- amorphous-phase InGaZnO4, In atom (with a share of the trapped electrons; neighbours O at 2.04, 2.19 and 2.22 Å; nearest metal Ga at 2.63 Å; 2.53 Å from the defect) at an O vacancy holding one H (charge -1; as H on metal; the missing O was bonded to 1 In and 3 Ga; nearest metals Ga at 2.0 Å, Ga at 2.2 Å, Ga at 2.5 Å, In at 2.5 Å and In at 2.9 Å): HSE06 ΔSCF on r²SCAN geometries (remark: not checked against measurements; a learned potential made the glass; metals trap two of the electrons, and in HSE06 such forms are almost never as stable as charge +1; without the cell's charged background, about 0.2 eV higher per unit of positive charge) In 3d binding energy relative to the average for indium in the defect-free film 0.14 eV